Calculated properties

## Ca2ScRuO6 [P21/c]
r2SCAN results
hole effective mass along the b axis: 2.3 m_e
effective mass of holes at 6° to the a-axis: 2.4 m_e
hole effective mass mh* at 6° from the (001) normal: 14 m_e

## PbGe2O6 [P-31m]
r2SCAN results
hole effective mass mh* in the (001) plane: 12 m_e
m*h,∥c: 1.6 m_e

## GaSnF4 [C2/m]
r2SCAN results
hole effective mass along the b axis: 1.6 m_e
hole effective mass mh* at 23° from the (001) normal: 6.6 m_e

## VPO4·H2O [C2/c]
r²SCAN+U results
hole effective mass mh* at 7° from the (001) normal: 12 m_e
hole effective mass along the b axis: 14 m_e
effective mass of holes at 7° to the a-axis: 17 m_e

## Ta2FeNiSn2 [I-42d]
r2SCAN results
hole effective mass mh* in the (001) plane: 1.4 m_e
m*h,∥c: 7.5 m_e

## GdCoO3 [Pnma]
r²SCAN+U results
hole effective mass along the a axis: 2.3 m_e
hole effective mass along the b axis: 2.8 m_e
m*h,∥c: 6.2 m_e

## SrGe2F6 [C2/m]
r²SCAN+rVV10 results
m*h,∥c: 1.9 m_e
mh* normal to the bc plane: 7.1 m_e
hole effective mass along the b axis: 20 m_e

## C6H3N3O2S [P21/c]
r²SCAN+rVV10 results
hole effective mass along the a axis: 3.0 m_e
hole effective mass along the b axis: 6.9 m_e
hole effective mass perpendicular to the ab plane: 45 m_e